formula & method & log10 of the holes per cm³ & acceptor level [eV] & supersaturation [eV] \\
\hline
solid solution of 47 mol% GaAs in InAs, Cd-doped at a level of 10^18.45 cm⁻³, grown under hydrogen (10^−1 bar, 500 °C, anion share 0.2) and thermally annealed at 400 °C & VASP (PBEsol) & 18.53 & 0.0203 & -0.0740 \\